First-principles data

formula	symmetry	system	functional	calculated band-gap energy [eV]	experiment
LaCe2Sn3Bi6	C2/m	+3% uniaxial strain along [010], other dimensions held	HISS	0.0	-
SnVMoS₆	P3m1, trigonal	at 1 GPa	HSE06	0.0	-
C₆H₁₄N₂Te₁₀	P1̄, triclinic	-1.6% uniaxial strain along [100]	HISS+SOC	1.4	-
C₂₃H₂₅NO₄	P1̄, triclinic	-	HISS	2.8	-
AgIn5	I4/mcm	-	HSEsol	0.0	-
copper(I) tetracyanoborate (CuBC₄N₄)	P4̄3m, cubic	-	PBEsol	3.3	-
SRO214 (Sr₂RuO₄)	I4/mmm, tetragonal	at 15 GPa	revTPSS	0.0	-
ilmenite-type ZnGeO3	R-3	-2.25% biaxial strain in the (11-20) plane	HSE06	4.5	-
NaGeBiTe₃	P3m1, trigonal	+2% uniaxial strain along [0001]	r²SCAN	1.3	-
PbGeAs2O8	C2/m	on the lattice of BaGeAs2O8	HSE06	4.8	-
Sr₅CaO₆	C2/m, monoclinic	-3% biaxial strain in the (010) plane	DD-RSH-CAM	6.1	-
Pb₂CdS₂Se	Immm, orthorhombic	-	RS-DDH	0.8	-
lead monosulfide (PbS)	Cmcm, orthorhombic	at 8 GPa	rev-vdW-DF2	0.8	PbS (Fm-3m) at ambient pressure: band gap = 0.39 eV (300 K)
Ba₃Ga₄Ge₂	C2/m, monoclinic	-1.5% biaxial strain in the (001) plane	r²SCAN	0.0	-
W10O29	P2/m	-	PBEsol	0.0	-
ordered Sc₀.₂₅Ga₀.₅In₀.₂₅N	Pmm2, orthorhombic	-	PBE0	3.1	-
lutetium monosulfide (LuS)	P6₃/mmc, hexagonal	-	PBEsol	0.0	-
PtCuF₄	Immm, orthorhombic	-	PBEsol+DMFT	0.0	-
MgSn2Se3	C2/m	C2/m order	CAM-B3LYP	3.1	-
Hf₆NiAs₂	P6̄2m, hexagonal	-	HSE06	0.0	-
KSrGeO3F	P-6m2	-	LAK	3.0	-
C₄H₁₂Ag₂N₄O₈Pt	P2₁/c, monoclinic	at 1.5 GPa	DD-RSH-CAM	4.8	-
Na₄HgP₂	R3̄m, rhombohedral	-	MS2	1.2	-
Ge₂SnSe₂Te₂	C2/m, monoclinic	-	vdW-DF-cx	0.0	-